MgBi2O6 (space group #162); DFT-LDA; average volume per atom 12.7 Å³ per atom